First-principles data

r2SCAN+rVV10 predicts that CrI3 in bilayer form has an interfacial work of separation of 0.213 J/m^2, a k_s of 9.7 GPa/nm and a van der Waals gap (nucleus to nucleus) of 3.527 Å.